Simulation summary

Compound; Case; Theory; Remark; E_t − E_V (+1/0, ML WS2) [eV]
V_O near the interface of amorphous HfO2 deposited on monolayer WS2; a-HfO2 side, 5.2 Å from interface 1, site with 4 Hf nearest neighbors; TASK; "one site in one model; one charge is only metastable; the same calculation in HSE06 missed its lab check"; 2.28